formula	symmetry	case	method	remark	result
CsY3ThCoNi2C9	Pmn21	-	r2SCAN meta-GGA	-	density 5.91 g cm⁻³; formation energy ΔE_cp relative to the most competing phases 72 meV/atom; E_coh 6.27 eV/atom; density of states at the Fermi energy 0.22 per eV per atom
Fm-3m Co2MnSi (111)/Fm-3m Li2S (111) interface	-	-	r²SCAN+rVV10	-	minimum atom–atom distance between film and substrate 2.23 Å; interface dipole (ID) 1.97 eV
Cmcm LaRh (010)/Fm-3m MgO (100) interface	-	-	r²SCAN+rVV10	this method failed a lab check: work of separation	work of separation 0.555 J/m^2
Fm-3m SrCl2 (110)/I-42d ZnCN2 (110)	-	-	r²SCAN+rVV10 with HSE06 band edges	-	hole barrier from SrCl2 into ZnCN2 -1.23 eV; electron barrier from ZnCN2 into SrCl2 0.499 eV
Lu on CdSe(0001)	-	-	r²SCAN with HSE06 band edges	this method failed a lab check: a barrier's change between two contacts on one III–V crystal; this method failed a lab check: a barrier's change between two nitrides or other such compounds on Si or Ge	n-type Schottky barrier -0.420 eV; p-type Schottky barrier 1.83 eV
P21/c TaON (100)/Pcca BiGaO3 (100) interface, lattice match 2	-	-	r²SCAN+rVV10	-	work of separation 1.75 J/m^2; minimum atom–atom distance between film and substrate 1.97 Å; interface dipole (ID) 2.00 eV
P63mc ZnO (11-20)/Pnna SnWO4 (010) interface	-	-	r²SCAN+rVV10	-	work of separation 0.867 J/m^2; minimum atom–atom distance between film and substrate 2.15 Å; interface dipole (ID) 0.697 eV
Fm-3m Pt (111)/R-3c Ga2O3 (0001) interface	-	-	r²SCAN+rVV10	-	minimum atom–atom distance between film and substrate 2.48 Å; interface dipole (ID) 0.557 eV
Fm-3m Cu (111)/P63/mmc Ti2AlC (0001) interface	-	-	r²SCAN+rVV10	-	work of separation 4.23 J/m^2; minimum atom–atom distance between film and substrate 2.44 Å; junction contact potential 0.0828 eV
Al5TiO9	P-1	no spin	r2SCAN meta-GGA	-	formation energy per atom -3.25 eV/atom
P42/mnm TiO2 (110)/I41/amd ScVO4 (100) interface	-	-	r²SCAN+rVV10	-	work of separation 0.998 J/m^2; minimum atom–atom distance between film and substrate 2.02 Å; interface dipole (ID) -0.123 eV
P4mm BaTiO3 (110)/P63/mmc AgAlO2 (10-10) interface	-	-	r²SCAN+rVV10	-	work of separation 0.789 J/m^2; minimum atom–atom distance between film and substrate 1.98 Å; interface dipole (ID) -1.20 eV
R-3 NaBiO3 (0001)/P63/mmc MoS2 (0001)	-	-	r²SCAN+rVV10 with HSE06 band edges	-	hole barrier from NaBiO3 into MoS2 -1.58 eV; electron barrier from MoS2 into NaBiO3 -0.396 eV
Fm-3m Cu(111) on R3c LiTaO3(11-20)	-	-	r²SCAN+rVV10 with HSE06 band edges	this method failed a lab check: a barrier's change between two metals on one substrate	n-type Schottky barrier 1.07 eV; p-type Schottky barrier 4.18 eV
Ga0.5In0.5As/Al0.125Ga0.875As0.625Sb0.375 heterojunction on a (001) InP substrate	-	-	HSE06 + spin-orbit coupling	-	electron barrier from Ga0.5In0.5As into Al0.125Ga0.875As0.625Sb0.375 0.443 eV; hole barrier from Ga0.5In0.5As into Al0.125Ga0.875As0.625Sb0.375 -0.286 eV; theoretical energy gap of Ga0.5In0.5As 0.652 eV; theoretical energy gap of Al0.125Ga0.875As0.625Sb0.375 0.809 eV
AuBi gate on a-Al2O3	-	-	r2SCAN meta-GGA	a learned potential made the glass	vacuum work function of the electrode cleaved from the insulator 4.12 eV; unrelaxed interfacial separation energy per unit area 0.269 J/m^2
Pna21 LiB3O5 (100)/F-43m CuI (110)	-	-	r²SCAN+rVV10 with HSE06 band edges	-	hole barrier from LiB3O5 into CuI -4.76 eV; electron barrier from CuI into LiB3O5 1.11 eV
Sn0.125Ge0.875/Si heterojunction on a (110) Si0.03Ge0.97 substrate	-	-	HSE06 + spin-orbit coupling	-	electron barrier from Sn0.125Ge0.875 into Si -0.246 eV; hole barrier from Sn0.125Ge0.875 into Si 0.848 eV; theoretical energy gap of Sn0.125Ge0.875 0.253 eV; theoretical energy gap of Si 0.855 eV
Fm-3m Au (100)/P42/mnm ZnSb2O6 (100) interface	-	-	r²SCAN+rVV10	this method failed a lab check: work of separation	work of separation 0.869 J/m^2
P2/c MgWO4 (010)/P2/c ZnWO4 (010)	-	-	r²SCAN+rVV10 with HSE06 band edges	-	hole barrier from MgWO4 into ZnWO4 0.0274 eV; electron barrier from ZnWO4 into MgWO4 0.493 eV
P63/mmc Ti2AlC (0001)/Pnma Co2Si (001) interface	-	-	r²SCAN+rVV10	-	work of separation 4.58 J/m^2; minimum atom–atom distance between film and substrate 2.19 Å; junction contact potential -0.260 eV
P-31m Li2ZrF6 (10-11)/Pnna BiTaO4 (110) interface	-	-	r²SCAN+rVV10	-	work of separation 0.814 J/m^2; minimum atom–atom distance between film and substrate 1.96 Å; interface dipole (ID) 1.53 eV
P63/mmc MoS2 (0001)/P-4m2 Si3Ge (112) [diamond structure (110)]	-	-	r²SCAN+rVV10 with HSE06 band edges	-	hole barrier from MoS2 into Si3Ge -0.266 eV; electron barrier from Si3Ge into MoS2 0.355 eV
Y3Zr3NiSb2	P-62m	(10-10) surface, no spin	DFT (PBEsol)	-	work function φ 3.22 eV